{"compound": "diamond-cubic Ge", "system": "In–vacancy pair", "method": "DFT-HSE06", "binding energy (positive if they attract) (Fermi level at the valence band's top) [eV]": 1.61, "binding energy (positive if they attract) (Fermi level at mid-gap) [eV]": 1.23, "binding energy (positive if they attract) (Fermi level at the conduction band's bottom) [eV]": 0.82, "binding energy (positive if they attract) (between neutral defects) [eV]": 1.61}